1. CaY2Bi2HfO4 [Amm2]: DFT (r2SCAN) atomic volume 20 A^3/atom